Simulation summary

r2SCAN gives a (211) slab of AuCsGe₂Cl₆ (space group Pa3̄, no. 205) a surface energy σ of 0.13 J/m². r2SCAN predicts that La₂K₃O₄ (space group P3̄m1, no. 164) has a magnetic moment per atom of 0.00 μB/atom.